DFT results

compound  symmetry  method  mean electron effective mass [electron masses]
Sr3GaN3  P63/m  DFT-r2SCAN  0.24
rhombohedral Pb₂InTaO₆  R3  DFT-r2SCAN  0.40
CaSi2H4I2  C2/m  DFT-r2SCAN  0.38
Lu2CBr2  R-3m  r2SCAN+rVV10  0.50